With DFT (r2SCAN), we obtain for an O atom (bonded to 2 In and 1 Ga; 2.60 Å from the defect) at interstitial H (charge -1; as H on metal; nearest metals In at 1.7 Å, Ga at 1.9 Å, Ga at 2.9 Å, In at 3.4 Å and In at 3.5 Å) in InGaZnO4 (amorphous) (remark: not checked against measurements; a learned potential made the glass; usually not the lowest form at this charge; without the cell's charged background, about 0.2 eV higher per unit of positive charge; with the core hole its sign may differ) an initial-state O 1s binding-energy shift (relative to its element's mean in the defect-free film) of 0.20 eV and an initial-state O 1s binding-energy shift (relative to the same atom without the defect) of -0.37 eV.